{"formula": "bare Ru(0001) slab", "case": "C atom (bonded to 3 H and C; one of 4 alike) of intact adsorbed Hf(OEt)4, surface coverage 0.63 nm⁻²", "xc": "PBEsol ΔSCF on r2SCAN+rVV10 geometries", "remark": "its lab check passed, but had no case like this", "binding energy of the C 1s photoemission line (zero at the Fermi level, calibrated using one measured line) [eV]": 284.29}
{"formula": "H-covered Si(100)-p(2×1) with all dimers doubly occupied (one H per dimer Si)", "case": "C atom (in C7H9Mn; bonded to 2 H and 2 C) of the adsorbed product of the step Si-H* + Mn(EtCp)2 → Si-Mn(EtCp)* + EtCpH, surface coverage 0.85 nm⁻²", "xc": "PBEsol ΔSCF on r2SCAN+rVV10 geometries", "remark": "its lab check passed, but had no case like this; the product may have lower forms", "BE(C 1s) relative to E_vac of the surface prior to adsorption (single-line experimental calibration) [eV]": 290.02}